Simulation summary

[DFT (r2SCAN)] Rb4Cu3MgF12 in No. 204: bulk modulus B = 67 GPa
[DFT (r2SCAN)] cesium tungstate in No. 62: cell volume per atom = 23 Å³/atom
[DFT (r2SCAN)] InMo3Se4 in No. 2: mass density = 6.88 g cm⁻³, E_coh per atom = 4.24 eV atom⁻¹, electronic DOS g(EF) = 0.082 per eV per atom
[DFT (r2SCAN)] CuBe2AlSe4 in No. 82, (102)-oriented surface: specific surface energy = 0.5 J/m2
[DFT (r2SCAN)] TeSe2 in No. 148: heat of formation = 0.0 eV atom⁻¹
[DFT (r2SCAN)] Nb19Ge5 in P-3, (01-11) surface: work function Φ = 3.8 eV
[DFT (r2SCAN)] Si19C4 in No. 217: heat of formation = 0.2 eV atom⁻¹
[HSEsol, of the electrons alone, at long wavelengths] CsYSnS4 in No. 2: birefringence = 0.407, n = 2.108